Crystal & Space group & Case & Functional & CBM effective mass [m_e] \\
\hline
Cu₃In₂AlO₆ & C2/m, no. 12 & +1.5% uniaxial strain along [001] & PBE & 0.50 \\
MgGeO3 & R32 & - & r2SCAN & 0.33 \\
Li₂SrSnS₄ & I4̄2m, no. 121 & at 1 GPa & PBE+D3 & 0.76 \\
ordered Sn₀.₇₅Si₀.₂₅O₂ & Cmmm, no. 65 & - & LDA & 0.21 \\